Simulation summary

polar orthorhombic (Pca21) HfO2 with Al on 18.8% of the cation sites and compensating vacancies on 4.69% of the O sites, stress-free, one quasi-random Hf26Al6O61 cell | r2SCAN+rVV10 (remark: not checked against measurements; the polar phase is strongly distorted) | orientationally averaged ε_∞: 4.42
(La, P)-codoped t-Hf0.5Zr0.5O2 (P42/nmc) with dopants on 6.25% and 6.25% of cation sites, respectively, σ = 0, single SQS configuration, Hf14Zr14La2P2O64 | PBEsol (remark: not checked against measurements; the tetragonal cell is distorted, and is tetragonal only on average; the cell is held, and may deform if free) | orientationally averaged ε_∞: 5.16
tetragonal (P42/nmc) Hf0.5Zr0.5O2:Al with Al at a cation-site fraction of 12.5% and compensating V_O at an O-site fraction of 3.12%, σ = 0, single SQS configuration, Hf14Zr14Al4O62 | PBEsol (remark: not checked against measurements; the tetragonal cell is distorted, and is tetragonal only on average) | orientationally averaged ε_∞: 5.10
tetragonal (P42/nmc) Hf0.5Zr0.5O2:Ga with Ga at a cation-site fraction of 6.25% and compensating V_O at an O-site fraction of 1.56%, lattice-matched to the polar phase's (111) plane under -1% biaxial strain, own minimum-energy orientation, cation disorder from a single Hf15Zr15Ga2O63 SQS | r2SCAN (remark: not checked against measurements; the tetragonal cell is distorted, and is tetragonal only on average) | orientationally averaged ε_∞: 4.82
P21/c HfO2 with 6.25% of the cations replaced by Mg, charge-balanced by O vacancies at 3.12% site concentration, σ = 0, single SQS configuration, Hf30Mg2O62 | r2SCAN (remark: not checked against measurements) | orientationally averaged ε_∞: 4.42
P42/nmc ZrO2 containing 6.25 cation% Al, compensating O vacancies on 1.56% and further uncompensated O vacancies on 3.12% of the O sites, σ = 0, single SQS configuration, Zr30Al2O61 | HSE06 (remark: not checked against measurements) | orientationally averaged ε_∞: 4.98
P42/nmc tetragonal ZrO2:(Sc,F), Sc on 12.5% of cation sites, F on 6.25% of anion sites, σ = 0, single SQS configuration, Zr28Sc4O60F4 | r2SCAN (remark: not checked against measurements; the tetragonal cell is distorted, and is tetragonal only on average) | orientationally averaged ε_∞: 4.85
polar orthorhombic (Pca21) ZrO2 with Pb on 6.25% of the cation sites and compensating vacancies on 3.12% of the O sites, stress-free, one quasi-random Zr30Pb2O62 cell | r2SCAN+rVV10 (remark: not checked against measurements) | orientationally averaged ε_∞: 5.17
Y-doped m-HfO2 (P21/c, 12.5% cation substitution, 3.12% of O sites vacant for charge compensation, dopants filling successive cation planes normal to the polar-phase c axis), supercell of Hf28Y4O62, σ_ij = 0 for all components | r2SCAN (remark: not checked against measurements) | orientationally averaged ε_∞: 4.44
tetragonal (P42/nmc) Hf0.5Zr0.5O2:La with La at a cation-site fraction of 6.25% and compensating V_O at an O-site fraction of 1.56%, lattice-matched to the polar phase's (111) plane under 0% biaxial strain, own minimum-energy orientation, cation disorder from a single Hf15Zr15La2O63 SQS | PBEsol (remark: not checked against measurements; the tetragonal cell is distorted, and is tetragonal only on average) | orientationally averaged ε_∞: 5.31
polar orthorhombic (Pca21) ZrO2 with Y on 6.25% of the cation sites and Nb on 6.25% of the cation sites, stress-free, one quasi-random Zr28Y2Nb2O64 cell | HSE06 (remark: not checked against measurements) | orientationally averaged ε_∞: 4.71
monoclinic (P21/c) HfO2 where Al and Y occupy 6.25% and 6.25% of the cation sites and compensating vacancies occupy 3.12% of the O sites, σ = 0, single SQS configuration, Hf28Al2Y2O62 | PBEsol (remark: not checked against measurements) | orientationally averaged ε_∞: 4.76
HfO2 (tetragonal, P42/nmc) with [Si] = 12.5% of cation sites and the dopants filling consecutive cation planes normal to the FE-phase a axis one by one, supercell of Hf28Si4O64, σ_ij = 0 for all components | r2SCAN+rVV10 (remark: not checked against measurements; the tetragonal cell is distorted, and is tetragonal only on average) | orientationally averaged ε_∞: 4.55
Ce-substituted tetragonal ZrO2 (P42/nmc) with a dopant cation fraction of 12.5% and dopant clustering on neighboring sites, supercell of Zr28Ce4O64, σ_ij = 0 for all components | r2SCAN (remark: not checked against measurements) | orientationally averaged ε_∞: 5.32
(Sr, Mo)-codoped t-ZrO2 (P42/nmc) with dopants on 6.25% and 6.25% of cation sites, respectively, σ = 0, single SQS configuration, Zr28Sr2Mo2O64 | LDA (remark: not checked against measurements) | orientationally averaged ε_∞: 5.63
Te-doped t-ZrO2 (P42/nmc, 3.12% Te on cation sites), σ = 0, single SQS configuration, Zr31TeO64 | r2SCAN (remark: not checked against measurements) | orientationally averaged ε_∞: 5.13
polar orthorhombic (Pca21) ZrO2 with Fe on 18.8% of the cation sites and compensating vacancies on 4.69% of the O sites, stress-free, one quasi-random Zr26Fe6O61 cell | PBEsol (remark: not checked against measurements; the gap is narrow, which makes responses unsure) | orientationally averaged ε_∞: 5.96
tetragonal (P42/nmc) HfO2 with Cd on 6.25% of the cation sites and compensating vacancies on 3.12% of the O sites, stress-free, one quasi-random Hf30Cd2O62 cell | r2SCAN+rVV10 (remark: not checked against measurements; the tetragonal cell is distorted, and is tetragonal only on average) | orientationally averaged ε_∞: 4.70
tetragonal (P42/nmc) ZrO2:Sr with Sr at a cation-site fraction of 3.12% and compensating V_O at an O-site fraction of 1.56%, lattice-matched to the polar phase's (001) plane under -3% biaxial strain, own minimum-energy orientation, cation disorder from a single Zr31SrO63 SQS | r2SCAN (remark: not checked against measurements) | orientationally averaged ε_∞: 5.00
HfO2 in the tetragonal P42/nmc phase, -3% biaxial strain relative to the polar phase's (001) plane, lowest-energy orientation for this phase | r2SCAN (remark: not checked against measurements) | orientationally averaged ε_∞: 4.74
P42/nmc-phase Hf0.25Zr0.75O2 with 1.56% O-site vacancies left uncompensated, σ = 0, single SQS configuration, Zr24Hf8O63 | LDA (remark: not checked against measurements) | orientationally averaged ε_∞: 5.75
tetragonal (P42/nmc) Hf0.5Zr0.5O2:Ni with Ni at a cation-site fraction of 9.38% and compensating V_O at an O-site fraction of 4.69%, σ = 0, single SQS configuration, Zr15Hf14Ni3O61 | PBEsol (remark: not checked against measurements; the tetragonal cell is distorted, and is tetragonal only on average) | orientationally averaged ε_∞: 5.45
monoclinic (P21/c) ZrO2 with La on 3.12% of cation sites and F on 1.56% of anion sites, σ = 0, single SQS configuration, Zr31LaO63F | r2SCAN (remark: not checked against measurements) | orientationally averaged ε_∞: 4.80
monoclinic (P21/c) ZrO2 with Lu on 3.12% of the cation sites and Nb on 3.12% of the cation sites, stress-free, one quasi-random Zr30LuNbO64 cell | HSE06 (remark: not checked against measurements) | orientationally averaged ε_∞: 4.53